First-principles data

Compound, Case, Theory, Remark, Result
α-cristobalite SiO2(101) with 4.9 single silanols per nm², "C atom (in C7H11HfO2; bonded to H, 2 C and Hf; one of 4 alike) of the adsorbed product of the step O-Hf(MeCp)2(OMe)* + H2O → O-Hf(MeCp)(OH)(OMe)* + MeCpH (earlier: Hf(MeCp)2Me(OMe) binds at O-H and loses Me as CH4), coverage 0.61 per nm²", PBEsol ΔSCF on r2SCAN+rVV10 geometries, not checked against measurements; the product may have lower forms, "core-level C 1s binding-energy shift (relative to C bonded to H, 2 C and Hf in gaseous Hf(MeCp)2Me(OMe), a mean over 4 such atoms) 0.58 eV"
clean monoclinic HfO2(-111) surface, "C atom (bonded to O and Co; one of 5 alike) of intact adsorbed dicobalt hexacarbonyl tert-butylacetylene, adsorption density 0.76 nm⁻²", PBEsol ΔSCF on r2SCAN+rVV10 geometries, "not checked against measurements; at best metastable, as a reacted form is lower; less sure, as electrons probably drifted into a level that the hole pulls down", "core-level C 1s binding-energy shift (relative to C bonded to O and Co in gaseous CCTBA, a mean over 6 such atoms) -1.05 eV"